A Zn atom (neighbours O at 1.92, 1.94, 1.96 and 2.15 Å; nearest metal In at 2.88 Å; 3.4 Å from the defect) at an O vacancy (charge +2; the missing O was bonded to 2 Ga and 1 Zn; nearest metals Zn at 1.8 Å, Ga at 2.2 Å, Ga at 2.3 Å, Zn at 2.9 Å and Zn at 3.4 Å) in InGaZnO4 in the amorphous phase was studied in HSE06 ΔSCF on r²SCAN geometries (remark: not checked against measurements; a learned potential made the glass; without the cell's charged background, about 0.2 eV higher per unit of positive charge), where its Zn 2p XPS binding energy shift vs. the mean over Zn atoms in the defect-free film equals -0.13 eV.